Calculated properties

Crystal, Space group, Theory, Result
Al2Ti2O7, Cm, r2SCAN, crystal density 3.77 g/cm^3; ΔE vs. competing phases 43 meV atom⁻¹; atomization energy per atom 6.59 eV atom⁻¹
Ba2Hg3O4I2, C2/m, LDA, magnetization M 0.00 Bohr magnetons per atom
Ba2YFe3O8, P4/mmm, r2SCAN, average volume per atom 12.9 Å³ per atom
PtBS3, P-31m, r2SCAN, average volume per atom 18.1 Å³ per atom